* orthorhombic Hf4Zr3Ti in No. 31: SevenNet-l3i5 (machine-learned potential) (remark: without LO-TO splitting) highest zone-center phonon 147 cm-1
* monoclinic Co5Pt2 in No. 12: EAM (force field) (remark: without LO-TO splitting) highest zone-center phonon 261 cm-1
* orthorhombic SrHN in No. 63: SevenNet-0 (machine-learned potential) (remark: without LO-TO splitting) highest zone-center phonon 3108 cm-1
* orthorhombic AcBr2I in No. 63: MACE-MPA-0 (machine-learned potential) (remark: without LO-TO splitting) highest zone-center phonon 146 cm-1
* monoclinic Sn5S8Se2 in No. 12: rVV10 (remark: without LO-TO splitting) highest zone-center phonon 304 cm-1
* Ta4CoSi in P4/mcc: SevenNet-l3i5 (machine-learned potential) (remark: without LO-TO splitting) highest zone-center phonon 389 cm-1
* monoclinic Sn2Ge3Se4Te in No. 8: PET-MAD-S 1.6 (machine-learned potential) (remark: without LO-TO splitting) highest zone-center phonon 191 cm-1
* cubic WMn2Si in No. 225: DFT-PBEsol (remark: without LO-TO splitting) highest zone-center phonon 342 cm-1
* orthorhombic Pt5Ag in No. 65: DFT-PBEsol (remark: without LO-TO splitting) highest zone-center phonon 202 cm-1
* Mg2CdS2Se in Cmc21: MACE-MPA-0+D3(BJ) (machine-learned potential) (remark: without LO-TO splitting) highest zone-center phonon 337 cm-1
* orthorhombic AgInBi in No. 71: PET-OMAD-S (machine-learned potential) (remark: without LO-TO splitting) highest zone-center phonon 183 cm-1
* triclinic Pt7Cu4 in No. 2: MEAM (force field) (remark: without LO-TO splitting) highest zone-center phonon 189 cm-1
* In2TeSe in P-3m1: SevenNet-0+D3(BJ) (machine-learned potential) (remark: without LO-TO splitting) highest zone-center phonon 219 cm-1
* rhombohedral Ca4Pd2Au in No. 166: DFT-PBEsol (remark: without LO-TO splitting) highest zone-center phonon 213 cm-1
* Hf2TiRh3 in P4/mmm: PET-MAD-S 1.6 (machine-learned potential) (remark: without LO-TO splitting) highest zone-center phonon 230 cm-1
* monoclinic Hf2CuGe in No. 11: PET-OMat-S (machine-learned potential) (remark: without LO-TO splitting) highest zone-center phonon 247 cm-1
* tetragonal Hg5S2Te3 in No. 119: DFT-PBEsol (remark: without LO-TO splitting) highest zone-center phonon 226 cm-1
* tetragonal Cu2VS4 in No. 111: rVV10 (remark: without LO-TO splitting) highest zone-center phonon 446 cm-1
* cubic La2AuGe in No. 225: PET-OMat-S (machine-learned potential) (remark: without LO-TO splitting) highest zone-center phonon 114 cm-1
* orthorhombic Cd4HgS4Te in No. 44: DFT-PBEsol (remark: without LO-TO splitting) highest zone-center phonon 271 cm-1
* tetragonal MnNiCu2 in No. 119: PET-OMat-S (machine-learned potential) (remark: without LO-TO splitting) highest zone-center phonon 260 cm-1
* tetragonal Sr3Mg2 in No. 123: PET-OMAD-S (machine-learned potential) (remark: without LO-TO splitting) highest zone-center phonon 167 cm-1
* monoclinic Sc2Cr2CSi2 in No. 12: DFT-PBEsol (remark: without LO-TO splitting) highest zone-center phonon 784 cm-1
* Ba2CaAg2S4 in C2/m: DFT-PBEsol (remark: without LO-TO splitting) highest zone-center phonon 271 cm-1
* monoclinic BeZn3SeTe3 in No. 8: DFT-PBEsol (remark: without LO-TO splitting) highest zone-center phonon 444 cm-1
* monoclinic IrBiO4 in No. 14: DFT-PBEsol (remark: without LO-TO splitting) highest zone-center phonon 699 cm-1
* SrCF in C2/m: SevenNet-0 (machine-learned potential) (remark: without LO-TO splitting) highest zone-center phonon 1944 cm-1
* monoclinic BaCuBiTe3 in No. 11: DFT-PBEsol (remark: without LO-TO splitting) highest zone-center phonon 162 cm-1
* monoclinic Hf6C3N2O in No. 12: SevenNet-0 (machine-learned potential) (remark: without LO-TO splitting) highest zone-center phonon 616 cm-1
* orthorhombic CsRbPb2Bi2 in No. 44: PET-OMAD-S (machine-learned potential) (remark: without LO-TO splitting) highest zone-center phonon 92 cm-1
* orthorhombic Ga3NAsSb in No. 44: DFT-PBEsol (remark: without LO-TO splitting) highest zone-center phonon 400 cm-1
* monoclinic Co2PdNi3 in No. 12: EAM (force field) (remark: without LO-TO splitting) highest zone-center phonon 293 cm-1